Simulation summary

Compound	Space group	Case	Functional	Remark	Result
hexagonal pentatitanium trisilicide (Ti₅Si₃)	P6₃/mcm	Snᵢ migration	r2SCAN meta-GGA	not checked against measurements; a structure wasn't relaxed in its final electronic state	diffusion barrier along [001] 2.94 eV; upper bound on the 3D migration barrier 5.72 eV; formation energy of the highest transition state for Sn migration, referenced to bulk Sn 3.97 eV; energy of the true interstitial relative to the lowest-energy configuration, in which it occupies a host site 1.25 eV; interstitial migration energy Em along a path that never takes a substitutional site 1.69 eV
the Sc adatom on Al-terminated C15 Al2Sc(111)	-	ideal cut, lowest-energy termination	RPBE	the same calculation in r2SCAN missed its lab check on pure metals' adatoms	migration energy 1.74 eV; diffusion activation energy Q = E_f + Em, stoichiometric crystal at 300 °C 2.13 eV
diffusion of the Co vacancy along the coincidence interface of Si-terminated CoSi2(111) with Ru(0001)	-	CSL-type match of 7:13 surface cells, in-plane rotation 5.2°, Ru strain 2% and 2%	GGA-PBEsol	the same calculation in r2SCAN missed its lab check; an idealized interface	diffusion barrier along [1̄01] 2.09 eV; diffusion barrier along [12̄1] 2.09 eV; lowest-direction migration energy relative to bulk -0.47 eV; migration barrier in the easiest direction minus the bulk's, plus the segregation energy -0.94 eV
diamond cubic elemental silicon	-	Hfᵢ migration, path: the lowest for long-range travel, charge 0	r2SCAN meta-GGA	a change of spin could lower the barrier	migration energy 2.26 eV